First-principles data

Compound; Symmetry; Case; Theory; Remark; ΔEf [eV atom⁻¹]; experiment
4H-SiC; P63mc; started as P63mc; DFT-PBE; -; -0.27; formation enthalpy -66.6 kJ/mol (4H)
CPb3; P-4m2; -; DFT (LDA); doubtful: it includes the strain energy of another functional's geometry; 0.92; -
B8NAs4Sb3; P3m1; -; DFT-PBEsol; -; 0.33; -
HgZnSSe; Pmm2; -; SevenNet-0 (machine-learned potential); -; -0.44; -
ScNbFe4; F-43m; -; DFT-PBE; -; -0.21; -
TaMoN2; Pmm2; -; RPBE; -; -0.57; -
Cd5HgZn2Se8; P3m1; -; PBE+D3(BJ); doubtful: it includes the strain energy of another functional's geometry; -0.49; -
Ge3Sn3N8; Pm; -; DFT-PBE; -; 0.26; -
Ca2Y2CP2; P-6m2; -; AM05; doubtful: it includes the strain energy of another functional's geometry; -0.60; -
TaP; I41md; -; DFT-r2SCAN; -; -1.01; -
GeSn4S5; I4/mmm; -; SevenNet-l3i5 (machine-learned potential); -; -0.36; -
Co5Cu3; P-6m2; -; PET-OMat-S (machine-learned potential); -; 0.04; -
W2Ir3Co3; Amm2; -; PET-OMat-S (machine-learned potential); -; -0.22; -
InGa2Al3As6; Pm; -; MACE-MPA-0 (machine-learned potential); -; -0.39; -
HgSnSTe; P4/mmm; -; PET-OMat-S (machine-learned potential); -; -0.11; -
Cr3AuGe6; C2/m; -; DFT-PBE; -; 0.16; -